First-principles data

| compound | space group | system | functional | theoretical lowest direct band-gap energy E_dir [eV] |
|---|---|---|---|---|
| MgAg2SiSe4 | I-42m | -3% uniaxial strain along [001] | DFT (LDA) | 0.571 |
| anhydrite (calcium sulfate) | Cmcm | +1.6% axial strain in the [100] direction | DFT-PBEsol | 6.530 |